1. Zr2MgIn in Cmmm: PET-OMAD-S (machine-learned potential) lowest Γ-point phonon frequency excluding acoustic modes (imaginary reported as negative) 69.36 cm-1
2. ZnTe (zinc telluride) in P6₃mc: r2SCAN lowest Γ-point phonon frequency excluding acoustic modes (imaginary reported as negative) 26.97 cm-1
3. Nb₂MoRu₄Ag in P4/mmm: PBEsol lowest Γ-point phonon frequency excluding acoustic modes (imaginary reported as negative) 111.8 cm-1
4. Al4Te3SeAt4 in P1, at 2 GPa: HSE06+D3 lowest Γ-point phonon frequency excluding acoustic modes (imaginary reported as negative) 26.60 cm-1
5. SrPt₃Ga₂ in P6/mmm: r2SCAN lowest Γ-point phonon frequency excluding acoustic modes (imaginary reported as negative) 51.72 cm-1
6. Ti₃Cu in Pm-3n, lattice parameters set to Ti₃Au values: PBEsol lowest Γ-point phonon frequency excluding acoustic modes (imaginary reported as negative) 118.7 cm-1
7. HfRhPtAl in I-4m2: PBEsol lowest Γ-point phonon frequency excluding acoustic modes (imaginary reported as negative) 109.5 cm-1
8. Cs₂MgH₄ in I4/mmm, +0.8% axial strain in the [100] direction: HSE06 lowest Γ-point phonon frequency excluding acoustic modes (imaginary reported as negative) 60.27 cm-1